Simulation summary

Task: estimate the LAK ΔSCF on r²SCAN geometries result for an O atom (neighbours Zn at 1.89 Å (which has 4 O), In at 2.05 Å (6 O), In at 2.12 Å (6 O)) in In-Ga-Zn oxide (amorphous, 2:2:1 metal atomic ratio) (undefected host, quenched structure no. 3) (remark: not checked against measurements; a learned potential made the glass).
Answer: core-level O 1s binding-energy shift (relative to its element's mean in the defect-free film) -0.85 eV

Q: What does optB88-vdW//rev-vdW-DF2 give for CHCHC(C)O(ads) on Ru(10-15) (remark: the same calculation in rev-vdW-DF2 missed its lab check)?
A: The formation energy (against CH4(g), H2O(g) and H2(g)) is 3.69 eV.

Q: What does r²SCAN ΔSCF give for a pair made of a Ga-on-Al substitution and an O-on-N substitution in wurtzite aluminium nitride (charge +1, atom: O with 3 Al at 1.92 to 1.94 Å and 1 Ga at 2.09 Å, part of the defect) (remark: such values missed their lab check)?
A: The core-level O 1s binding-energy shift (relative to O on N's site at charge +1) is -0.27 eV, the initial-state part of the O 1s shift (relative to O on N's site at charge +1) is -0.13 eV and the final-state (screening) part of the O 1s shift (relative to O on N's site at charge +1) is -0.14 eV.

Task: estimate the DFT-r2SCAN result for an In atom (with a share of the trapped electrons; neighbours O at 2.10, 2.15, 2.25 and 2.27 Å; nearest metal Ga at 2.60 Å; 4.53 Å from the defect) at interstitial H (charge -1; as a hydroxyl; nearest metals Ga at 2.4 Å, In at 2.7 Å, In at 2.8 Å, In at 2.8 Å and In at 3.2 Å) in amorphous InGaO_x (In/Ga = 2/1) (remark: a learned potential made the glass; it may ionize in a larger cell; metals trap two of the electrons, and in HSE06 such forms are almost never as stable as charge +1).
Answer: gain of s electrons in the atom's sphere (relative to the same atom without the defect) 0.10

Task: estimate the r²SCAN+rVV10 result for the reaction RuO3(OH)* + H2 → (RuO3(OH)·H2)* (with its H-H bond parted) on Cu2O(100) with 5.6 bridging OH per nm² (a model of copper's native oxide), carrying the product of O-H* + RuO4 → O-RuO3(OH)* (1.43 nm² supercell) (remark: the precursor's own reaction is doubtful).
Answer: length of the new H-O bond in the product (shorter of two) 0.96 Å and length of the new H-O bond in the product (longer of two) 0.97 Å

Task: estimate the PBEsol ΔSCF on r²SCAN+rVV10 geometries result for a C atom (in C3H9OSi; bonded to 3 H and Si; one of 2 alike) of the adsorbed product of the step O-H* + SiMe3(OMe) → O-SiMe2(OMe)* + CH4 on amorphous SiO2 with 4.1 OH per nm² (coverage 0.69 per nm²) (remark: its lab check passed, but had no case like this; one small patch, and a learned potential made the glass; the surface is metastable, as it has a lower form; the product may have lower forms).
Answer: core-level C 1s binding energy (from the vacuum level of the adsorbate-free surface, calibrated to one measured line) 289.92 eV

Q: What does transition-state theory on rev-vdW-DF2//r²SCAN+rVV10 give for the ligand transfer F* + Ga(CH3)3 → CH3* + GaF(CH3)2, which hands CH3 to a top Al atom (originally bonded to 3 O and 3 F) on fluorinated alpha-Al2O3(0001), 15.3 F/nm² (1.37 nm² surface cell) (remark: r2SCAN+rVV10 missed its lab check on barriers; the products lie above the transition state)?
A: The log10 of the rate constant of crossing the barrier in s⁻¹ (from the adsorbed state, 150 °C) is -6.4, the log10 of the rate constant of crossing the barrier in s⁻¹ (from the adsorbed state, 250 °C) is -2.8 and the log10 of the rate constant of crossing the barrier in s⁻¹ (from the adsorbed state, 350 °C) is -0.3.

Task: estimate the PBEsol on HSE06 geometries result for an indium–oxygen divacancy in bixbyite diindium trioxide (Ia-3) (charge 0, spin 1/2, on the In site with 6 O at a mean 2.19 Å, about C1 symmetry, nucleus: O with 3 In at 2.11 to 2.13 Å, 2.99 Å from the atom with the most spin) (remark: this charge is never the stable one).
Answer: isotropic ¹⁷O hyperfine coupling a -5.00 MHz, axial ¹⁷O hyperfine coupling b (A∥ = a + 2b) -12.3 MHz, quadrupole coupling eQVzz/h of ¹⁷O 2.92 MHz and net spin on the atom (in its Voronoi cell) 0.080 electrons

Q: What does PW6B95-D3(BJ)//ωB97X-D3(BJ) give for the product complex of the gas-phase oxygen transfer CrO2Cl2 + CO → CrOCl2 + CO2 (spin singlet) (remark: not checked against measurements; spin-contaminated)?
A: The enthalpy at 298 K relative to the separated reactants is -199.3 kJ/mol.

Q: What does RPBE//r²SCAN+rVV10 give for gaseous GaF2I (remark: only r2SCAN+rVV10 has a lab check's verdict)?
A: The dimerisation energy (per dimer, negative if bound) is -1.05 eV.

Q: What does PW6B95-D3(BJ)//ωB97X-D3(BJ) give for the product complex of the gas-phase ligand exchange TiCpCl3 + Al(CH3)3 → Ti(CH3)CpCl2 + Al(CH3)2Cl (singlet) (remark: not checked against measurements)?
A: The enthalpy at 298 K relative to the separated reactants is -77.6 kJ/mol.

Q: What does HSE06 on r²SCAN geometries give for an In atom (bonded to 5 O; 3.87 Å from the defect) at an O vacancy (charge 0; the missing O was bonded to 3 In; nearest metals In at 1.8 Å, In at 1.8 Å, In at 2.1 Å, Ga at 3.6 Å and Zn at 3.7 Å) in In-Ga-Zn oxide (amorphous, 3:1:2 metal atomic ratio) (remark: such values missed their lab check, which had only other elements; a learned potential made the glass)?
A: The quadrupole coupling C_Q of ¹¹⁵In is 252 MHz.

Q: What does r²SCAN+rVV10 give for polar orthorhombic (Pca21) ZrO2 with Y on 6.25% of the cation sites and F on 3.12% of the anion sites (stress-free, one quasi-random Zr30Y2O62F2 cell, uniform polarization reversal with oxygen crossing the cation planes, through Pbcm)?
A: The mean travel of the anions relative to the cations is 0.710 Å and the effective charge of an anion over its travel is -1.95 e.

Task: estimate the r²SCAN+rVV10 result for the reaction C4H9S* → C4H8 + S* + H* at a full inhibitor layer of butanethiol (bound by BuSH + OH* → C4H9S* + H2O; 3.3 per nm²) on amorphous HfO2 surface with an OH density of 6.7 nm⁻² (1.19 nm² supercell) (remark: one patch of a glass that a learned potential made).
Answer: Bader charge of the reacting O atom at the transition state -1.31 e, Bader charge of the reacting S atom at the transition state -1.02 e and Bader charge of the reacting H atom at the transition state 0.46 e

Task: estimate the HSE06 (partly with r²SCAN force constants) + T-matrix and Boltzmann transport result for a Ti-on-B substitution in boron nitride (F-43m) (+1 charge state, 1 × 10²⁰ defects per cm³, excluding phonon scattering by free carriers) (remark: the same calculation in r2SCAN missed its lab check on dopants that give free carriers; from a small supercell, whose images affect the defect strongly).
Answer: lattice thermal conductivity at 300 K (with only the defect's mass change) 429 W/(m K)

Q: What does PBE0-D3(BJ)//ωB97X-D3(BJ) give for the gas-phase ion-pair formation e⁻ + TeCl(NHMe) → Te(NHMe)⁺ + Cl⁻ + e⁻ (remark: not checked against measurements; a ground state's spin is unsure)?
A: The thermochemical threshold energy at 0 K is 7.02 eV.